DFT results

When an O atom (bonded to 1 In, 1 Ga and 1 Zn; 2.98 Å from the defect) at interstitial H (charge -1; as H on metal; nearest metals Ga at 1.5 Å, Ga at 2.6 Å, Ga at 2.6 Å, In at 2.9 Å and Zn at 3.2 Å) in amorphous In-Ga-Zn-O (In:Ga:Zn = 1:4:1) is calculated with LAK on r2SCAN geometries (remark: such values missed their lab check; a learned potential made the glass; usually not the lowest form at this charge; includes a lasting rearrangement of the glass), the ¹⁷O quadrupole coupling constant (C_Q) is 5.31 MHz.
When an O atom (bonded to 1 In and 2 Ga at 1.86 to 2.10 Å) in amorphous In-Ga oxide (In:Ga = 1:5) (defect-free, quenched sample 7) is calculated with LAK on r2SCAN geometries (remark: such values missed their lab check; a learned potential made the glass), the ¹⁷O quadrupole coupling constant (C_Q) is 4.30 MHz.
We ran r2SCAN meta-GGA on an O atom (bonded to 1 In and 2 Ga; 2.69 Å from the defect) at an O vacancy holding two H (charge 0; as two H on metals; the missing O was bonded to 2 In and 2 Ga; nearest metals Ga at 2.2 Å, Ga at 2.2 Å, In at 2.3 Å, In at 2.8 Å and In at 3.4 Å) in indium gallium oxide (amorphous, 1 In per 1 Ga) (remark: such values missed their lab check; a learned potential made the glass) and found that its ¹⁷O quadrupole coupling constant (C_Q) is 6.00 MHz and its asymmetry parameter of the nuclear quadrupole interaction is 0.62.
When an O atom (bonded to 4 Zn; 2.82 Å from the defect) (the higher in coupling of 2 such) at interstitial H (charge -1; as H on metal; nearest metals Zn at 1.8 Å, In at 2.0 Å, Zn at 2.8 Å, Zn at 3.0 Å and In at 3.0 Å) in indium zinc oxide (amorphous, 1 In per 2 Zn) is calculated with r2SCAN meta-GGA (remark: such values missed their lab check; a learned potential made the glass; usually not the lowest form at this charge), the ¹⁷O quadrupole coupling constant (C_Q) is 2.18 MHz and the asymmetry parameter of the nuclear quadrupole interaction is 0.18.
We ran r2SCAN meta-GGA on an O atom (bonded to 3 Ga; 3.57 Å from the defect) at an O vacancy (charge 0; the missing O was bonded to 2 Ga and 1 Zn; nearest metals Ga at 1.7 Å, Ga at 1.7 Å, Zn at 2.8 Å, Ga at 3.2 Å and Ga at 3.3 Å) in amorphous In-Ga-Zn oxide (In:Ga:Zn = 1:3:2) (remark: such values missed their lab check; a learned potential made the glass) and found that its ¹⁷O quadrupole coupling constant (C_Q) is 6.37 MHz and its asymmetry parameter of the nuclear quadrupole interaction is 0.13.
We ran r2SCAN meta-GGA on an O atom (bonded to 1 Ga and 2 Zn; 1.65 Å from the defect) at interstitial H (charge -1; as a hydroxyl; nearest metals Zn at 2.3 Å, Zn at 2.4 Å, Zn at 2.5 Å, Ga at 2.5 Å and Zn at 2.7 Å) in gallium zinc oxide (amorphous, 1 Ga per 5 Zn) (remark: such values missed their lab check; a learned potential made the glass; metals trap two of the electrons, and in HSE06 such forms are almost never as stable as charge +1; includes a lasting rearrangement of the glass) and found that its ¹⁷O quadrupole coupling constant (C_Q) is 4.08 MHz and its asymmetry parameter of the nuclear quadrupole interaction is 0.44.
We ran r2SCAN meta-GGA on an O atom (bonded to 1 Ga and 2 Zn; 3.13 Å from the defect) at interstitial H (charge -1; as a hydroxyl; nearest metals Ga at 2.3 Å, Zn at 2.4 Å, Zn at 2.6 Å, Zn at 2.7 Å and Zn at 2.9 Å) in gallium zinc oxide (amorphous, 1 Ga per 1 Zn) (remark: such values missed their lab check; a learned potential made the glass; metals trap two of the electrons) and found that its ¹⁷O quadrupole coupling constant (C_Q) is 5.40 MHz and its asymmetry parameter of the nuclear quadrupole interaction is 0.52.
When an O atom (bonded to 3 In; 2.65 Å from the defect) at an O vacancy holding two H (charge +2; as one H on metal and a hydroxyl; the missing O was bonded to 3 In and 1 Zn; nearest metals In at 2.1 Å, In at 2.1 Å, In at 2.6 Å, Zn at 2.9 Å and In at 3.2 Å) in indium zinc oxide (amorphous, 2 In per 1 Zn) is calculated with HSE06 on r2SCAN geometries (remark: such values missed their lab check; a learned potential made the glass), the ¹⁷O quadrupole coupling constant (C_Q) is 5.49 MHz.
We ran HSE06 on r2SCAN geometries on an O atom (of a hydroxyl; neighbours In at 2.21 Å (which has 6 O), In at 2.22 Å (6 O), Ga at 2.23 Å (5 O); H at 0.965 Å; 0.96 Å from the defect) at interstitial H (charge +1; as a hydroxyl; nearest metals Ga at 2.6 Å, In at 2.7 Å, In at 2.7 Å, Ga at 3.0 Å and Zn at 3.4 Å) in amorphous InGaZnO4 (remark: such values missed their lab check; a learned potential made the glass; includes a lasting rearrangement of the glass) and found that its ¹⁷O quadrupole coupling constant (C_Q) is -6.62 MHz and its asymmetry parameter of the nuclear quadrupole interaction is 0.38.
We ran r2SCAN meta-GGA on an O atom (bonded to 3 In; 2.69 Å from the defect) at an O vacancy holding one H (charge -1; as H on metal; the missing O was bonded to 2 In and 2 Ga; nearest metals In at 1.9 Å, Ga at 2.1 Å, In at 2.2 Å, Ga at 2.3 Å and Ga at 3.4 Å) in indium gallium oxide (amorphous, 2 In per 1 Ga) (remark: such values missed their lab check; a learned potential made the glass; it may ionize in a larger cell; metals trap two of the electrons, and in HSE06 such forms are almost never as stable as charge +1; includes a lasting rearrangement of the glass) and found that its ¹⁷O quadrupole coupling constant (C_Q) is 5.39 MHz and its asymmetry parameter of the nuclear quadrupole interaction is 0.15.
When an O atom (bonded to 2 In and 2 Zn; 3.47 Å from the defect) at an O vacancy holding one H (charge -1; as H on metal; the missing O was bonded to 3 In and 1 Zn; nearest metals In at 1.6 Å, In at 2.0 Å, Zn at 2.3 Å, In at 2.7 Å and In at 3.6 Å) in amorphous In-Zn oxide (In:Zn = 1:3) is calculated with LAK on r2SCAN geometries (remark: such values missed their lab check; a learned potential made the glass; it may ionize in a larger cell; metals trap two of the electrons, and in HSE06 such forms are almost never as stable as charge +1), the ¹⁷O quadrupole coupling constant (C_Q) is 1.46 MHz.
When an O atom (bonded to 3 Ga; 3.47 Å from the defect) at an O vacancy holding two H (charge 0; as two H on metals; the missing O was bonded to 2 Ga and 1 Zn; nearest metals Ga at 1.7 Å, Ga at 1.9 Å, Zn at 2.0 Å, Ga at 3.0 Å and Ga at 3.2 Å) in gallium zinc oxide (amorphous, 5 Ga per 1 Zn) is calculated with LAK on r2SCAN geometries (remark: such values missed their lab check; a learned potential made the glass), the ¹⁷O quadrupole coupling constant (C_Q) is 4.53 MHz.